{"formula": "Si: silicon with 1 C, 1 F and 1 H added, and 3 Si removed, in charge state −1, structure 3a7f00", "xc": "PBEsol", "ΔE vs. initial structure [eV]": -2.67}